We ran transition-state theory on RPBE with PBEsol's prefactor on a single Ta adatom at a B step (with a triangular microfacet) of Hf(0001) (remark: the same calculation in r2SCAN+rVV10 missed its lab check on barriers; the adatom is metastable, as it's lower once it enters or rearranges the surface) and found that its ledge-diffusion hop rate per path along the step bottom at 25 °C is 1.1e+10 s⁻¹ and its ledge-diffusion hop rate per path along the step bottom at 100 °C is 3.1e+10 s⁻¹.
When a single Pd adatom at a densely packed step edge of Pt(100) is calculated with transition-state theory on r2SCAN+rVV10 (remark: this method missed its lab check on barriers; the program warned about an electronic state), the ledge-diffusion hop rate per path along the step bottom at 25 °C is 3200 s⁻¹, the ledge-diffusion hop rate per path along the step bottom at 100 °C is 210000 s⁻¹, the ledge-diffusion hop rate per path along the step bottom at 250 °C is 2.6e+07 s⁻¹ and the ledge-diffusion hop rate per path along the step bottom at 400 °C is 3.7e+08 s⁻¹.
When a single adatom of Mn at a step of type A (square microfacet) on Cu(111) is calculated with transition-state theory on RPBE with r2SCAN+rVV10's prefactor (remark: the same calculation in r2SCAN+rVV10 missed its lab check on barriers), the ledge-diffusion hop rate per path along the step bottom at 25 °C is 2.8e+08 s⁻¹, the ledge-diffusion hop rate per path along the step bottom at 100 °C is 1.8e+09 s⁻¹, the ledge-diffusion hop rate per path along the step bottom at 250 °C is 1.6e+10 s⁻¹ and the ledge-diffusion hop rate per path along the step bottom at 400 °C is 5.1e+10 s⁻¹.
We ran transition-state theory on RPBE on a single Co adatom at a close-packed step of fcc Co(100) (remark: the same calculation in r2SCAN+rVV10 missed its lab check on barriers) and found that its ledge-diffusion hop rate per path along the step bottom at 25 °C is 5.7e+06 s⁻¹, its ledge-diffusion hop rate per path along the step bottom at 100 °C is 8.5e+07 s⁻¹, its ledge-diffusion hop rate per path along the step bottom at 250 °C is 1.9e+09 s⁻¹ and its ledge-diffusion hop rate per path along the step bottom at 400 °C is 1e+10 s⁻¹.